First-principles data

## VSn2S2Se4 in Cm, sheet, 2 layers
r²SCAN+D3(BJ) results
net magnetic moment μ: 0.1 μB/atom

## Sn2Ge2SSe7 in P3m1
TASK results
calculated width of the largest electronic gap close to E_F: 0.489 eV
calculated occupied-unoccupied gap: 0.489 eV

## tetragonal CrTiCN in P4mm
DFT-PBEsol results
S-wave velocity of the polycrystalline material: 5.417 km s⁻¹
Debye characteristic temperature from elastic data: 861.1 K

## La3RuIn, film with its surfaces parallel to the (10-10) planes, thickness: approx. 13 Å, indexing: ordered cell, substitution: Lu for outermost La
DFT-HSE06 results
electron work function: 3.2 eV

## monoclinic TaMo in C2/m, (010) slab, film thickness 9.0 Å
r²SCAN+SOC results
density of electronic states g(E) within roughly 0.2 eV on either side of the Fermi level: 0.804 states/eV per atom

## hexagonal ZnTe in P63mc, (10-10) slab, film thickness 3.7 Å
DFT (LDA) results
IP: 5.6 eV
observed: ZnTe (F-43m): ionisation energy 5.79 eV

## orthorhombic SrScAgSSe2 in Cmcm, (110) slab, film thickness 3.8 Å
DFT-PBEsol results
calculated energy band gap: 1.0 eV

## Ca2MgIn6, film with its surfaces parallel to the (10-10) planes, thickness: approx. 11 Å, indexing: ordered cell, substitution: Tl for outermost In
optB88-vdW results
density of electronic states g(E) within roughly 0.2 eV on either side of the Fermi level: 0.418 states/eV per atom

## monoclinic TiBi4 in C2/c
r²SCAN+SOC results
density of electronic states g(E) within roughly 0.2 eV on either side of the Fermi level: 0.572 states/eV per atom

## Ru4Co, film with its surfaces parallel to the (0001) planes, film thickness ~11 Å, {111}-oriented with respect to the parent cubic axes, Cu in place of the outermost Ru
DFT-r2SCAN results
remark: doubtful
net magnetic moment μ: 0.7 μB/atom

## cubic HfVCo4 in F-43m
DFT (LDA) results
density of electronic states g(E) within roughly 0.4 eV on either side of the Fermi level: 1.644 states/eV per atom
spin polarisation in the vicinity of the Fermi level: -0.39 %
largest local spin magnetic moment μ_spin: 0.044 μB

## rhombohedral Co4Pd in R-3m, (11-20) slab, film thickness 6.3 Å
DFT-HSE06 results
remark: doubtful: the cells may be in different spin or electronic states, so their differences needn't come from the stated change
net magnetic moment μ: 1.7 μB/atom

## monoclinic AgAl in C2/m, (100) slab, film thickness 12.2 Å
DFT-r2SCAN results
γ_surf: 1.2 J m⁻²

## orthorhombic AuAg14Bi in Amm2
HSE03 results
density of electronic states g(E) within roughly 0.4 eV on either side of the Fermi level: 0.269 states/eV per atom

## cubic WPd12 in Im-3, (001) slab, film thickness 7.3 Å
BLYP results
remark: doubtful: it includes the strain energy of another functional's geometry
γ_surf: 1.1 J m⁻²

## Ca2IrInN in P4/mmm
DFT-r2SCAN results
lattice parameter a: 5.119 Å
lattice parameter c: 3.798 Å

## InSbSSe2, neutral selenium vacancy defect (next to 3 Sb) in a sheet, 35-atom simulation cell
HSE12 results
calculated width of the largest electronic gap close to E_F: 1.440 eV
calculated occupied-unoccupied gap: 1.440 eV

## tetragonal CaPdAgSi2 in I-4m2, (100) slab, film thickness 4.2 Å
DFT-PBEsol results
remark: doubtful
density of electronic states g(E) within roughly 0.2 eV on either side of the Fermi level: 0.446 states/eV per atom

## tetragonal BeGeN2 in I-42d, (110) slab, film thickness 7.4 Å
HSE12 results
IP: 6.9 eV

## tetragonal GdOs2Si2 in I4/mmm, (100) slab, film thickness 6.2 Å
DFT-PBEsol results
electron work function: 4.4 eV

## SnSi11 in Pm
DFT (LDA) results
calculated occupied-unoccupied gap: 0.175 eV

## rhombohedral Sc4IrNi2Cu in R-3m
r²SCAN+rVV10 results
formation energy: -0.6 eV atom⁻¹

## trigonal KRhSe2 in P-3m1
WC results
calculated energy band gap: 0.7 eV

## monoclinic SrGeSe3 in C2/m
r²SCAN+D3(BJ) results
orientationally averaged effective hole mass (harmonic average): 0.792 m₀